Simulation summary

Formula & System & Theory & Remark & C_Q (e²qQ/h) of ¹⁷O [MHz] \\
\hline
amorphous InGaZnO4 (cooled at 3 K/ps) & O atom (bonded to 1 Ga and 2 Zn; to 1 In, 1 Ga and 2 Zn without the defect; 2.64 Å from the defect) at interstitial H (charge -1; as a hydroxyl; nearest metals Zn at 2.3 Å, Zn at 2.5 Å, In at 2.6 Å, In at 2.6 Å and Ga at 3.0 Å) & LAK on r²SCAN geometries & such values missed their lab check; a learned potential made the glass; it may ionize in a larger cell; metals trap two of the electrons, and in HSE06 such forms are almost never as stable as charge +1 & -3.42 \\